{"compound": "amorphous ternary oxide containing indium and gallium in a mole ratio of 1 to 5", "system": "O atom (bonded to 3 Ga; 2.80 Å from the defect) at an O vacancy (charge 0; the missing O was bonded to 3 Ga; nearest metals Ga at 1.5 Å, Ga at 1.7 Å, Ga at 1.9 Å, Ga at 3.6 Å and Ga at 3.6 Å)", "method": "r2SCAN meta-GGA", "remark": "not checked against measurements; a learned potential made the glass; with the core hole its sign may differ", "initial-state O 1s core-level shift (CLS) from the mean O binding energy in the defect-free film [eV]": 0.34, "change in the atom's initial-state O 1s binding energy on introducing the defect [eV]": -0.33}
{"compound": "interstitial O near the interface of Si4O5N2 on Si(001)", "system": "0.1 Å into the amorphous Si4O5N2 from interface 1, bonded to 2 Si at charge 0, bonded to 2 Si at charge -2", "method": "HISS", "remark": "one site in one model; one charge is only metastable; its rebonding leaves an atom further out short of a bond; the same calculation in HSE06 missed its lab check", "Et − Ev (0/-1), Si [eV]": 4.36, "Et − Ev (0/-2), Si [eV]": 2.69}
{"compound": "Mn diffusion along the coincidence interface of Cu(111) with C-terminated 3C-SiC(-1-1-1)", "system": "matched at 13:9 surface cells, rotated by 13.9°, SiC strained by -1.4% and -1.4%", "method": "RPBE", "remark": "the same calculation in r2SCAN missed its lab check; an idealized interface", "relative energy of substitutional Mn, referenced to the most stable Mn state there [eV]": 0.00, "energy of the Mn_Cu–V_Cu pair relative to the most stable Mn state there [eV]": 0.36}
{"compound": "V_As+H defect near the interface of a pseudomorphic In0.5Ga0.5As film on InP(001)", "system": "within In0.5Ga0.5As, 0.8 Å from interface no. 1", "method": "HSE06 hybrid DFT", "remark": "one site in one model; not checked against measurements", "passivation energy referenced to molecular H2 (negative = exothermic, EF at mid-gap of In0.5Ga0.5As) [eV]": -0.11}
{"compound": "amorphous ternary oxide containing gallium and zinc in a mole ratio of 1 to 5", "system": "O atom (neighbours Zn at 1.90 Å (which has 3 O), Zn at 1.93 Å (3 O), Zn at 1.95 Å (5 O), Zn at 2.04 Å (5 O)), defect-free, melt-quenched sample 2, broadened by 1 eV, energy scale aligned to the experimental peak of ZnO", "method": "r2SCAN with half a core hole", "remark": "such values missed their lab check; a learned potential made the glass", "E_onset (O K-edge, σ = 0.25 Mb) [eV]": 531.83, "intensity-weighted mean energy of the O K-edge absorption (528–548 eV) [eV]": 538.98, "energy of the 1st of 3 peaks in the oxygen K-edge X-ray absorption spectrum [eV]": 533.3, "O K-edge photoabsorption peak location (no. 2 of 3) [eV]": 536.6, "O K-edge absorption peak energy (3rd of 3 peaks) [eV]": 542.8}
{"compound": "Cu_2 on TiN(111) capped by a full O layer in the would-be N positions, one third of it H-covered", "system": "most favorable adsorption geometry found, cluster unreacted with the surface", "method": "RPBE", "remark": "the same calculation in r2SCAN+rVV10 missed its lab check; the intact adatom is only metastable; an idealized termination", "energy gain per atom on clustering of isolated adatoms (positive if clustering is favourable) [eV]": 0.89, "ΔE for detaching one adatom to infinite separation on the surface [eV]": 1.77}
{"compound": "protolytic elimination of CH4 from Ta(CH3)Cl4 + HCl to form TaCl5 in the gas phase", "method": "CCSD(T)//ωB97X-D3(BJ)", "remark": "the same calculation in ωB97M-V missed its lab check on activation energies; its basis overbinds saddles with such heavy atoms, so the barrier is probably too low", "298 K activation enthalpy for the singlet channel measured from the separated-reactant asymptote [kJ mol⁻¹]": 27.8}
{"compound": "gaseous Co(iPr-amd)2", "system": "name: bis(N,N'-diisopropylacetamidinato)cobalt", "method": "ωB97M-V without VV10//ωB97X-D3(BJ)", "remark": "not checked against measurements", "mean electronic polarisability at zero frequency [Å³]": 38.3}
{"compound": "NbSi2", "space_group": "P6222", "system": "free-standing 2.2 nm thick (0001) film, 10 atomic layers, 300 K, current along [11-20]", "method": "r2SCAN meta-GGA", "remark": "not checked against measurements", "Sharvin conductance per unit width [G₀/nm]": 10.1, "Sharvin conductance per unit area [×10¹⁵ S/m²]": 0.356, "Sharvin conductance per unit area relative to the bulk value": 0.994, "σ/σ_bulk (same constant τ)": 0.675}
{"compound": "HfSiO4", "space_group": "I41/amd", "system": "Al on Si's site next to Al on Si's site, charge -1, spin 1/2, about Cs symmetry, nucleus: Al with 4 O at 1.70 to 1.81 Å, part of the defect, 1.81 Å from the atom with the most spin", "method": "r2SCAN on HSE06 geometries", "remark": "this charge is never the stable one", "local spin population from Voronoi analysis [electrons]": -0.008}
{"compound": "hydroxylated monoclinic HfO2(-111) surface bearing 2.3 terminal OH and 2.3 bridging OH per nm²", "system": "reaction O-H* + GaCl3 → O-GaCl2* + HCl (first ligand exchange), cell area 1.31 nm²", "method": "r2SCAN+rVV10", "remark": "not checked against measurements", "reactant adsorption energy (negative if bound) [eV]": -2.75, "reaction energy from separated reactants to separated products [eV]": -1.32, "reaction energy from isolated reactants to adsorbed products (before desorption) [eV]": -1.94, "E_des of the gas-phase product [eV]": 0.62}
{"compound": "reaction H2* + Cl* → HCl* + H* on Ni-terminated δ-Ni2Si(100) (axes b < a < c) precovered with 5.7 Cl per nm²", "system": "supercell area of 1.05 nm²", "method": "rev-vdW-DF2", "remark": "this method missed its lab check on clean surfaces' barriers; an adsorbed state may be short-lived", "transition-state energy relative to the separately adsorbed products [eV]": 0.60}
{"compound": "reaction MoH2(cyclo[CCHCHCHCH])(Cp)* → MoH2(Cp)* + cyclo[CCHCHCHCH]* on Mo/N-terminated β-Mo2N(001)", "method": "harmonic transition-state theory on optB88-vdW//rev-vdW-DF2", "remark": "the same calculation in rev-vdW-DF2 missed its lab check on barriers; an adsorbate's ring lies on the surface, and has nearly left its metal", "log10 of the rate constant of the forward reaction in s⁻¹ at 200 °C": 11.7, "log10 of the rate constant of the forward reaction in s⁻¹ at 300 °C": 12.1, "log10 of the rate constant of the forward reaction in s⁻¹ at 400 °C": 12.3}
{"compound": "Si dangling bond (backed by two N and one O) with added S near the interface of SiO2 on Si3N4", "system": "in the amorphous Si3N4, 0.7 Å away from interface 2", "method": "HSE06 hybrid DFT", "remark": "one site in one model; its depth differs with its charge; the site was built around H, so may be tight; a lower structure may be missing; not checked against measurements", "dissociation energy for release of a free S atom, EF = E_VBM of a-Si3N4 [eV]": 1.09}
{"compound": "Si3N4", "system": "recoiling Si atom, β-Si3N4 structure, bonded to 4 N, 182-atom cell at 0 K, kicked along [-0.54 0.06 0.49 -1], 34° from pointing at a bonded neighbour, on a line that passes 0.3 Å from the Si atom 3.0 Å ahead, one trajectory after a recoil of 97.2 eV", "method": "RPBE on r2SCAN geometries", "remark": "not checked against measurements", "total formation energy of the relaxed residual defects [eV]": 18.65}
{"compound": "amorphous In-Ga oxide (In:Ga = 1:1)", "system": "O atom (bonded to 1 In and 2 Ga; 2.77 Å from the defect) at an O vacancy with one H 2.1 Å away (charge -1; as H on metal; the missing O was bonded to 1 In and 2 Ga; the metals nearest to the vacant site are Ga at 1.4 Å, In at 1.7 Å, Ga at 2.5 Å, Ga at 3.4 Å and Ga at 3.4 Å)", "method": "r2SCAN meta-GGA", "remark": "not checked against measurements; a learned potential made the glass; the structure isn't a minimum in HSE06; metals trap two of the electrons, and in HSE06 such forms are almost never as stable as charge +1; without the cell's charged background, about 0.2 eV higher per unit of positive charge; with the core hole its sign may differ", "initial-state O 1s core-level shift (CLS) from the mean O binding energy in the defect-free film [eV]": -0.10, "change in the atom's initial-state O 1s binding energy on introducing the defect [eV]": -0.24}
{"compound": "GaEt3 adsorbed on fluorinated monoclinic ZrO2(-111), with 18.0 F per nm²", "system": "non-dissociative adsorption, θ = 0.75 nm⁻²", "method": "r2SCAN+rVV10", "remark": "the surface is metastable, as it has a lower form", "total Bader charge summed over the adsorbate atoms, net of nuclear charge [e]": 0.08, "shift in the local vacuum level above the surface upon adsorption [eV]": -0.15}
{"compound": "gas-phase ligand exchange MoH2Cp2 + Al(N(CH3)2)3 → MoH(N(CH3)2)Cp2 + AlH(N(CH3)2)2", "method": "transition-state theory with Eckart tunneling on ωB97M-V//ωB97X-D3(BJ)", "remark": "not checked against measurements", "base-10 logarithm of the high-pressure-limit probability of reaction per collision at 100 °C": -21.6, "base-10 logarithm of the high-pressure-limit probability of reaction per collision at 200 °C": -18.6, "base-10 logarithm of the high-pressure-limit probability of reaction per collision at 300 °C": -16.6, "base-10 logarithm of the high-pressure-limit probability of reaction per collision at 400 °C": -15.2}
{"compound": "C interstitial near the 4H-SiC(11-20)/nitrided SiO2 interface", "system": "a-SiO2 at 0.9 Å from interface 2, charge state +2: 1 N, charge state -2: 1 H + 1 O + 2 Si", "method": "HSE06 hybrid DFT", "remark": "one site in one model; this method missed its lab check", "trap energy ET − EV for the +1/0 transition, with EV of 4H-SiC [eV]": 0.16, "thermodynamic charge-transition level ε(+1/0) below the conduction-band minimum of 4H-SiC [eV]": 2.98, "(+1/0) charge transition level above the VBM of amorphous SiO2 [eV]": 2.75, "thermodynamic transition level (+1/0), energy below the conduction band minimum of amorphous SiO2 [eV]": 4.72}
{"compound": "Zn_In + H near the interface of amorphous HfO2 on amorphous In2O3", "system": "in the amorphous In2O3, 3.1 Å away from interface 1", "method": "HISS", "remark": "one site in one model; includes a wider rearrangement of the stack; not checked against measurements", "E_bind of H (isolated-atom reference, positive = stable against loss of the atom), same charge +2 with and without the atom [eV]": 5.91, "dissociation energy for release of a free H atom, EF = E_VBM of a-In2O3 [eV]": 5.91, "energy gain on capture of a free H atom (positive if bound), Fermi level at the centre of the a-In2O3 gap [eV]": 5.31}
{"compound": "a layer of atomic F on the Al/Ru-terminated RuAl(110) surface", "system": "10.5 F atoms/nm²", "method": "rev-vdW-DF2", "remark": "this method missed its lab check on pure metals; metastable, as a structure with a displaced host atom lies over 1 eV lower", "mean E_ads per F from HF(g) with release of ½ H2(g), negative for exothermic adsorption [eV]": -0.94}
{"compound": "elemental silicon", "system": "substitutional bismuth next to substitutional tellurium, net magnetization 0 μB (q = +1), 1 μB (q = 0)", "method": "HSE06 hybrid DFT", "remark": "it has rearranged away from the named sites; depends on the cell's size; such values missed their lab check", "Franck–Condon shift dFC in charge state +1, from the geometry of charge state 0 [eV]": 0.04, "electron–phonon coupling strength (Huang–Rhys factor) in charge state +1, from the geometry of charge state 0": 1.6, "effective phonon frequency ħΩ for charge state +1 in the +1/0 configuration coordinate diagram [meV]": 23, "Franck–Condon shift dFC in charge state 0, from the geometry of charge state +1 [eV]": 0.03, "electron–phonon coupling strength (Huang–Rhys factor) in charge state 0, from the geometry of charge state +1": 1.5, "effective phonon frequency ħΩ for charge state 0 in the +1/0 configuration coordinate diagram [meV]": 21}
{"compound": "Mo–O bond cleavage in MoO2(OH)-OMoO2OH (a cluster model of MoO3) by HF2⁻ in aqueous solution", "system": "4 additional explicit water molecules, 1 M etchant, pathway in which the metal first binds the incoming group", "method": "LC-ωPBE-D3(BJ)/SMD//B3LYP-D4", "remark": "this method missed its lab check; the change with temperature is unreliable; the metal has fewer neighbors than in many solids, so may react far more easily than its film; the metal may hold too few waters; ωB97M-V's barriers on metals are below measured ones; forms with a further bridge, which can be much lower, were left out", "log10 of the pseudo-first-order Eyring rate constant per bond in s⁻¹ at 80 °C and 1 mol/L etchant": 8.8}
{"compound": "hydroxylated bixbyite In2O3(111), with 3.4 bridging OH per nm²", "system": "etch step *In + *OH + HBr(g) → *In-Br + H2O(g) (HBr turning OH into H2O), 1.78 nm² cell", "method": "rev-vdW-DF2//r2SCAN+rVV10", "remark": "not checked against measurements; a better way to the gas may need less", "desorption energy E_des of the volatile product [eV]": 0.90}
{"compound": "α-cristobalite SiO2 cut along the (101) plane and hydroxylated to 4.9 Q³ Si–OH groups per nm²", "system": "etch step (*O)2GeF2 + HF(g) + H2O(g) → (*O)GeF3 + *OH + H2O(g) (HF breaking the Ge-O back bond, with H2O as the proton's relay; once the site has reacted with 1 HF; Ge in place of the reacting Si atom), cell area 1.63 nm²", "method": "r2SCAN+rVV10", "shift in the out-of-plane dipole per cell relative to the pre-step surface (positive toward vacuum, after reaction and loss of any volatile product) [e Å]": 0.19}
{"compound": "hafnium diboride", "space_group": "P6/mmm", "system": "vanadium diffusion via vacancies, Hf-site substitutional–vacancy pair, vacancy also on the Hf site", "method": "RPBE on r2SCAN geometries", "remark": "the same calculation in r2SCAN missed its lab check; may not be converged with the cell's size", "activation energy of diffusion at a fixed vacancy concentration [eV]": 5.47}
{"compound": "HCOOH adsorbed on Ir(111) precovered with 3.1 acac per nm²", "system": "1.61 nm² cell, acac: acetylacetonate", "method": "optB88-vdW//rev-vdW-DF2", "remark": "the same calculation in rev-vdW-DF2 missed its lab check on clean surfaces; the layer rearranges into a lower form than its reference; the layer has a lower arrangement that the search missed; the search may have missed a lower arrangement of the layer", "E_ads (negative if bound) [eV]": -0.74}
{"compound": "S-decorated V_N near the interface between Si3N4 and the polar GaN surfaces", "system": "GaN(0001)/a-Si3N4, Ga face, interface 1, distance 1.2 Å into a-Si3N4", "method": "r2SCAN meta-GGA", "remark": "one site in one model; shallow levels aren't counted", "stable charge state across the GaN band gap [e]": 1}
{"compound": "decomposition of surface-bound (CH3)3CNH2 to surface-bound (CH3)3CNH and H on Mo(110) with 10.7 coadsorbed O atoms per nm²", "system": "supercell area of 1.12 nm²", "method": "rev-vdW-DF2", "remark": "this method missed its lab check on clean surfaces' barriers; the layer has a lower arrangement that the search missed; the barrier may be too high, as the path starts above the reactants' lowest state; the layer rearranges into a higher form than its reference, and a lower one may exist; any barrier to entering the layer is left out", "transition-state energy referenced to the vapor-phase reactant [eV]": -0.08}
{"compound": "W substituting for Al at the coincidence interface of Al3Sc(111) with Ta-terminated WC-type TaN(0001)", "system": "one solute atom per 0.87 nm², matched at 1:4 surface cells, rotated by 0°, TaN strained by -1.6% and -1.6%", "method": "DFT (PBEsol)", "remark": "the same calculation in r2SCAN missed its lab check; an idealized interface, with no sites tried inside the TaN; the conductor would break within itself first", "effect of solute on work of separation, per solute atom, Rice-Wang (positive = cohesion-enhancing, negative = embrittling), TaN-side fracture surface carrying the solute [eV]": 2.19}
{"compound": "rhombohedral lanthanum aluminium oxide", "space_group": "R-3c", "system": "cobalt dopant on an aluminum site, net magnetization 1 μB (q = +1), 0 μB (q = 0)", "method": "DD-r2SCAN", "remark": "a lower electronic state was found; such barriers missed their lab check, and real ones can be far lower", "classical hole trapping barrier from configuration-coordinate potential energy curves, defect charge 0 before capture [eV]": 0.08, "Marcus hole-capture barrier, q = 0 [eV]": 0.07}
{"compound": "Si-Ge bond breaking by F⁻(aq) in SiGe modeled as a SiH2(GeH3)-GeH3 cluster", "system": "plus 2 explicit H2O, etchant conc. 1 M, proceeding associatively", "method": "r2SCAN-D4/SMD//B3LYP-D4", "remark": "this method missed its lab check", "ΔG(separated reactants → reactant complex) at 25 °C [kJ mol⁻¹]": 33.4, "Gibbs free energy of the first transition state (Si-F bond formation) relative to the separated reactants at 25 °C [kJ mol⁻¹]": 54.5, "Gibbs energy change from the separated reactants to the first intermediate (adduct) at 25 °C [kJ mol⁻¹]": 28.0, "G(INT2) − G(separated reactants) at 25 °C (bond broken, new group on the center) [kJ mol⁻¹]": 59.4, "G(Int3) − G(separated reactants) at 25 °C (Int3: bond cleaved, new group on the centre) [kJ mol⁻¹]": 58.2, "Gibbs free energy change at 25 °C from the separated reactants to transition state 4 (H-transfer step) [kJ mol⁻¹]": 57.8}